| compound | system | functional | N↑ − N↓ summed over all C atoms [electrons] | N↑ − N↓ summed over all W atoms [electrons] |
|---|---|---|---|---|
| diamond (C) | substitutional W impurity, -1 charge state, electron spin 1/2, approximately tetragonal (D$_{2d}$) center | r2SCAN on HSE06 geometries | 0.34 | 0.66 |